First-principles data

At the PBEsol level, HfPtCuIn (F-43m) shows an E_f of -0.58 eV atom⁻¹.